DFT results

orthorhombic ZrNb2B4 (Immm) by r²SCAN → bare intraband plasma frequency ħω_p 4.01 eV, unscreened plasma energy (minimum over polarisation directions) 3.81 eV, lowest plasmon energy 21.81 eV, solar energy absorption of an opaque layer 44 %, luminous transmittance of a 10 nm thick film 23 %, hyperbolic bandwidth 0.00 eV